Simulation summary

At the HSE12 level, Nb9Te16Se2 [P1, no. 1] (two solute atoms near each other) shows an average DOS within approximately ±0.4 eV of the Fermi level of 0.310 states/eV per atom.
According to hybrid DFT (HSE06), a neutral P vacancy in NbRhP [Pnma] (24-atom cell) has an average DOS within approximately ±0.4 eV of the Fermi level of 0.395 states/eV per atom.
According to DFT (r2SCAN), VMo intermetallic [Fd-3m, no. 227] has an average DOS within approximately ±0.4 eV of the Fermi level of 0.877 states/eV per atom.
At the DFT (r2SCAN) level, Hg substituting for In in AuIn2 [Fm-3m] (1 in 16) shows an average DOS within approximately ±0.4 eV of the Fermi level of 0.316 states/eV per atom.
According to HSE03, Gd substituting for Y in LaYP2 [P4/mmm] (1 in 8) has an average DOS within approximately ±0.4 eV of the Fermi level of 0.070 states/eV per atom, a spin polarization near EF of 3.02 %, a net spin magnetic moment per cell of 7.002 μB and a maximum local spin moment of 7.069 μB.
At the hybrid DFT (HSE06) level, Ir_Co in cobalt silicide (CoSi4) [P3_121, no. 152] (substituted fraction x = 1/6) shows an average DOS within approximately ±0.4 eV of the Fermi level of 0.175 states/eV per atom.
At the MS-B86bl level, K substituting for Sr in Ba2SrTaO6 [P21/c] (1 in 4) shows an average DOS within approximately ±0.4 eV of the Fermi level of 1.034 states/eV per atom.
At the DFT (r2SCAN) level, Fe2Pt3 intermetallic [Fdd2, no. 43] shows an average DOS within approximately ±0.4 eV of the Fermi level of 0.660 states/eV per atom, a spin polarization near EF of -51.91 % and a maximum local spin moment of 3.389 μB.
According to DFT-PBEsol, europium iron silicide (EuFe2Si2) [I4/mmm, no. 139] (remark: doubtful) has an average DOS within approximately ±0.4 eV of the Fermi level of 1.875 states/eV per atom, a spin polarization near EF of 68.12 % and a maximum local spin moment of 6.593 μB.
According to DFT (r2SCAN), a neutral Ba vacancy (13-fold site) in Ba4BiTeO [Cmcm] (28-atom cell) has an average DOS within approximately ±0.4 eV of the Fermi level of 0.451 states/eV per atom.
According to HSEsol, Pt_Si in α-FeSi2 (x_Pt = 12.5%) (remark: doubtful: the average over energy may be far from the value at the Fermi level itself, and can even change the other way) has an average DOS within approximately ±0.4 eV of the Fermi level of 0.192 states/eV per atom.
According to hybrid DFT (HSE06), Se_N in hexagonal Co3N (substituted fraction x = 1/6) (remark: doubtful: the cell isn't fully relaxed) has an average DOS within approximately ±0.4 eV of the Fermi level of 0.176 states/eV per atom, a spin polarization near EF of 18.64 %, a net spin magnetic moment per cell of 39 μB and a maximum local spin moment of 2.280 μB.
At the DFT (r2SCAN) level, V_In (q = 0) (site 5 of 5) in In5AlAs2Sb4 [Pmm2, no. 25] (cell size N_atoms = 24) shows an average DOS within approximately ±0.4 eV of the Fermi level of 0.352 states/eV per atom.
At the DFT (r2SCAN) level, Ni_Rh in manganese rhodium silicide (MnRhSi) [Pnma, no. 62] (x_Ni = 12.5%) shows an average DOS within approximately ±0.4 eV of the Fermi level of 0.340 states/eV per atom, a spin polarization near EF of -32.48 %, a net spin magnetic moment per cell of 29.84 μB and a maximum local spin moment of 3.716 μB.
According to HSEsol, iron aluminum silicide (Fe2Al3Si) [Fd-3m, no. 227] has an average DOS within approximately ±0.4 eV of the Fermi level of 0.304 states/eV per atom.
According to DFT (LDA), Se_P in barium iridium phosphide (BaIrP) [P2_13, no. 198] (substituted fraction x = 1/8) has an average DOS within approximately ±0.4 eV of the Fermi level of 0.284 states/eV per atom.
At the hybrid DFT (HSE06) level, Ti2IrO5 [C2/m] shows an average DOS within approximately ±0.4 eV of the Fermi level of 0.115 states/eV per atom, a spin polarization near EF of 99.99 % and a maximum local spin moment of 0.484 μB.
At the hybrid DFT (HSE06) level, Zn_Al in ZrAuAl2 intermetallic [P4/mmm, no. 123] (substituted fraction x = 1/16) shows an average DOS within approximately ±0.4 eV of the Fermi level of 0.338 states/eV per atom.
According to vdW-DF2, Ag_Cu (12-fold site) in hafnium copper silicide (Hf3Cu4Si2) [P-62m, no. 189] (substituted fraction x = 1/12) has an average DOS within approximately ±0.4 eV of the Fermi level of 0.352 states/eV per atom.
At the v2-sregTM level, hafnium zirconium oxide (HfZrO) [P3m1, no. 156] shows an average DOS within approximately ±0.4 eV of the Fermi level of 0.291 states/eV per atom.
According to HISS, Ti_Ge (q = 0) in Ti3Mo3Ge2Si [P31m, no. 157] (cell size N_atoms = 27) has an average DOS within approximately ±0.4 eV of the Fermi level of 0.504 states/eV per atom.
According to r2SCAN+D3(BJ), V_Pd (q = 0) in IrPdCuGa intermetallic [F-43m, no. 216] (cell size N_atoms = 32) has an average DOS within approximately ±0.4 eV of the Fermi level of 0.415 states/eV per atom.
According to rVV10, Sb_Mo (site 1 of 2) in Mo2V2S3Te5 [P3m1, no. 156] (substituted fraction x = 1/6) has an average DOS within approximately ±0.4 eV of the Fermi level of 0.502 states/eV per atom, a spin polarization near EF of -7.93 %, a net spin magnetic moment per cell of 5.136 μB and a maximum local spin moment of 0.973 μB.
According to WC, Co_Sn (q = 0) in La5CoSn intermetallic [P4/mmm, no. 123] (cell size N_atoms = 28) has an average DOS within approximately ±0.4 eV of the Fermi level of 1.314 states/eV per atom.